When a neutral titanium-on-tin antisite (Ti(Sn)) in TiSn₂Se₆ (R3̄) (36-atom cell, chemical potentials of the pure elements) is calculated with optB88-vdW (remark: doubtful: it includes the strain energy of another functional's geometry), the defect formation energy is -3.04 eV.

We ran PBEsol on a neutral manganese vacancy (V(Mn)) (next to 3 Se and 3 Te) in Mn₃SeTe₂ (P3̄m1) (24-atom cell, chemical potentials of the pure elements) and found that its defect formation energy is -0.95 eV.